With vdW-DF3-opt2, we obtain for KHBr2 (I4/mcm) an elastic tensor component C44 of 6.26 GPa, a ν_VRH of 0.273, a vL (polycrystal) of 2.946 km/s, a transverse sound velocity vt of the polycrystalline aggregate of 1.646 km/s and an elastic-constant Debye temperature TD of 183.1 K. With HSE06 hybrid DFT, we obtain for Hf2Ge(101) surface (I4/mcm) (6.1 Å film) (remark: doubtful: it includes the strain energy of another functional's geometry) a surface energy per unit area of 2.20 J/m2. With HSE06 hybrid DFT, we obtain for ZrNbN (P4/nmm) (remark: doubtful: it includes the strain energy of another functional's geometry) an E_form of -1.22 eV per atom. Calculations on MgMnBi2S4Br2(100) surface (C2/m) (12.5 Å film) with r2SCAN+rVV10 (remark: not the ground state) yield an E_vac − E_CBM of 3.93 eV. Calculations on FePd8 (I4/mmm) with SevenNet-l3i5 (machine-learned potential) yield a bulk modulus K of 156 GPa. With HSE06 hybrid DFT, we obtain for CaYIr2Ga(100) surface (Imm2) (10.1 Å film) a density of electronic states g(E) within roughly 0.2 eV on either side of the Fermi level of 0.358 states/eV per atom. With DFT-LDA, we obtain for neutral antisite Se on the Te sublattice (next to 2 Mo and 1 W) in a sheet of WMo2Se3Te3 (27-atom cell) (remark: doubtful) an E_vac − E_CBM of 3.92 eV. Calculations on Pb3ZnSTe3 (Amm2) with DFT (PBEsol) yield an average electron effective mass of 0.18 m0. With DFT (PBEsol), we obtain for HfZr3NbN5(110) surface (I4mm) (6.8 Å film) (remark: doubtful: the cells may differ in a second way, such as a distortion that only some of them made, so their differences needn't come from the stated change) a surface energy per unit area of 1.60 J/m2. With vdW-DF2, we obtain for a Li dopant on a Mg site (site 2 of 2) in Mg2ZnSn5O8 (Pmm2) (1 in 4) (remark: doubtful: it includes the strain energy of another functional's geometry) a substitution energy of 1.88 eV. Calculations on LaSeF(11-20) surface (P63/mmc) (4.2 Å film) with DFT (PBEsol) yield an E_vac − E_CBM of 4.04 eV. With rVV10, we obtain for Cl substituting for S in SiSSe (P-1) (1 in 12) a substitution energy of 0.74 eV.